Computed values

Calculations on a Ga atom (neighbours O at 1.81, 1.82, 1.83 and 1.87 Å; nearest metal In at 2.97 Å; 3.51 Å from the defect) at interstitial H (charge 0; as H on metal; nearest metals Zn at 1.7 Å, Ga at 2.1 Å, Zn at 2.8 Å, Ga at 3.2 Å and In at 3.4 Å) in a-InGaZnO4 model prepared by cooling at 3 K/ps with r²SCAN (remark: a learned potential made the glass; this method's Ga and In couplings were 30 to 70% too small in two measured radicals; the isotropic part lacks core polarization; this form is never the stable one in HSE06) yield an isotropic ⁶⁹Ga hyperfine coupling of -15.4 MHz, a principal ⁶⁹Ga hyperfine value (smallest in size) of -10.9 MHz, a principal ⁶⁹Ga hyperfine value (middle in size) of -17.5 MHz and a principal ⁶⁹Ga hyperfine value (largest in size) of -17.9 MHz.
With r²SCAN, we obtain for a Ga atom (neighbours O at 1.90, 1.91, 1.93, 1.95 and 1.96 Å; nearest metal Ga at 2.89 Å; 4.76 Å from the defect) at an O vacancy holding one H (charge 0; as H on metal; the missing O was bonded to 2 Ga and 1 Zn; nearest metals Ga at 1.9 Å, Ga at 2.0 Å, Zn at 2.3 Å, Ga at 3.2 Å and Ga at 3.3 Å) in amorphous Ga-Zn oxide (Ga:Zn = 5:1) (remark: not checked against measurements; a learned potential made the glass; it may ionize in a larger cell; this method's Ga and In couplings were 30 to 70% too small in two measured radicals; the isotropic part lacks core polarization; this form is never the stable one in HSE06) an isotropic ⁶⁹Ga hyperfine coupling of 55.1 MHz, a principal ⁶⁹Ga hyperfine value (smallest in size) of 54.2 MHz, a principal ⁶⁹Ga hyperfine value (middle in size) of 54.5 MHz and a principal ⁶⁹Ga hyperfine value (largest in size) of 56.5 MHz.
With r²SCAN, we obtain for a Ga atom (neighbours O at 1.86, 1.87, 1.92, 1.92 and 2.23 Å; nearest metal Ga at 2.99 Å; 4.56 Å from the defect) at an O vacancy (charge +1; the missing O was bonded to 3 Ga; nearest metals Ga at 1.9 Å, Ga at 2.2 Å, Ga at 2.3 Å, Ga at 3.3 Å and Ga at 3.4 Å) in non-crystalline Ga2O3 (remark: not checked against measurements; a learned potential made the glass; this method's Ga and In couplings were 30 to 70% too small in two measured radicals; the isotropic part lacks core polarization; this form is never the stable one in HSE06) an isotropic ⁶⁹Ga hyperfine coupling of 24.5 MHz, a principal ⁶⁹Ga hyperfine value (smallest in size) of 23.6 MHz, a principal ⁶⁹Ga hyperfine value (middle in size) of 24.2 MHz and a principal ⁶⁹Ga hyperfine value (largest in size) of 25.6 MHz.
Calculations on a Ga atom (neighbours O at 1.84, 1.85, 1.86 and 1.89 Å; nearest metal Zn at 3.18 Å; 4.83 Å from the defect) at an O vacancy (charge +1; the missing O was bonded to 1 Ga and 3 Zn; nearest metals Ga at 1.8 Å, Zn at 2.1 Å, Zn at 2.7 Å, Ga at 2.8 Å and Zn at 3.1 Å) in amorphous Ga-Zn oxide (Ga:Zn = 1:1) with LAK on r²SCAN geometries (remark: not checked against measurements; a learned potential made the glass; the isotropic part lacks core polarization; this form is never the stable one in HSE06) yield an isotropic ⁶⁹Ga hyperfine coupling of 80.7 MHz, a principal ⁶⁹Ga hyperfine value (smallest in size) of 76.6 MHz, a principal ⁶⁹Ga hyperfine value (middle in size) of 77.1 MHz and a principal ⁶⁹Ga hyperfine value (largest in size) of 88.4 MHz.